Simulation summary

Compound & Case & Functional & Remark & Result \\
\hline
MoO$_2$Cl$_2$(a) → MoO$_2$Cl(a) + Cl(a) on Si-terminated t-MoSi$_2$(112) predosed to a coverage of 12.1 O atoms/nm² & in-plane cell area 1.24 nm² & rev-vdW-DF2 & this method puts whole depositions too far uphill; the surface itself rearranges; an adsorbed state may be short-lived; it may split as it lands; the layer rearranges into a higher form than its reference, and a lower one may exist; the layer has a lower arrangement that the search missed; may include a further rebuilding of the surface & surface reaction energy ΔE, each adsorbate in its own cell 0.51 eV \\
the gas-phase dissociation HfCl4(CO) → HfCl3(CO) + Cl & - & r²SCAN-D4//ωB97X-D3(BJ) & not checked against measurements & ΔE$_{diss}$(0 K) 4.47 eV \\
chromium ad-atom on a single freestanding sheet of 2H-phase MoSe$_2$ & - & r²SCAN+rVV10 & not checked against measurements & binding energy of the free neutral atom to the sheet (positive if bound) 1.16 eV \\
gas-phase DEA pathway of RuBr$_2$(CO) with RuBr$_2$⁻ as the ionic fragment and CO as the neutral fragment & - & B2GP-PLYP-D3(BJ)//ωB97X-D3(BJ) & not checked against measurements & 0 K thermochemical limit for the reaction -1.29 eV \\
amorphous SiO2 with 2.1 OSiMe3 and 2.1 OH per nm² & O atom (in CH2O2; bonded to C, and to Si of the surface) of reacted HCOOH (turned into C2H5O2 (with CH3 from the slab, on Si)), coverage 0.69 per nm² & r²SCAN ΔSCF on r²SCAN+rVV10 geometries & not checked against measurements; one small patch, and a learned potential made the glass; the surface is metastable, as it has a lower form; other products may be lower & ΔBE(O 1s) vs. O bonded to C in HCOOH(g) -2.23 eV; O 1s binding-energy shift excluding final-state relaxation, relative to O bound to C in gaseous HCOOH -0.76 eV; core-hole screening part of the O 1s CLS relative to O bonded to C in an isolated HCOOH molecule -1.47 eV \\
one Ti atom on a free-standing 1H-WS$_2$ sheet missing one complete WS_6 trigonal prism & - & HSE06+rVV10 on r²SCAN+rVV10 geometries & not checked against measurements; the empty opening is metastable; leaving the opening costs more & penetration barrier through the sheet from the landing site 0.01 eV \\
amorphous oxide with a metal composition of In:Ga:Zn = 2:1:3 & Zn atom (bonded to 5 O; 3.28 Å from the defect) at an O vacancy holding one H (charge +1; as H on metal; the missing O was bonded to 1 In, 1 Ga and 2 Zn; nearest metals Ga at 1.8 Å, Zn at 2.0 Å, Zn at 2.4 Å, In at 2.6 Å and Zn at 3.5 Å) & LAK on r²SCAN geometries & such values missed their lab check; a learned potential made the glass & ⁶⁷Zn quadrupolar coupling constant C_Q 30.7 MHz \\
SiICH$_2$CHCH$_2$* → CH$_2$CHCH$_2$* + SiI* step on Si-terminated RhSi(011), MnP prototype, with b < a < c & - & r²SCAN+rVV10//rev-vdW-DF2 & the same calculation in rev-vdW-DF2 missed its lab check & activation barrier relative to the adsorbed reactant 1.01 eV \\